Simulation summary

DFT (r2SCAN) gives vacancy-mediated migration of Nb in RuAl in Pm-3m (on Al's site, paired with a vacancy of Al) (remark: not checked against measurements; the vacancy wasn't relaxed in its final electronic state; in the lowest pair an atom of Ru has filled the Al vacancy and left its own site empty) a binding energy of the solute–vacancy pair (positive values mean binding) of 0.01 eV.

DFT (r2SCAN) predicts that vacancy-mediated migration of Mo in NbB2 in P6/mmm (on Nb's site, paired with a vacancy of Nb) (remark: not checked against measurements; the ideal crystal is unstable in this method) has a binding energy of the solute–vacancy pair (positive values mean binding) of 0.06 eV.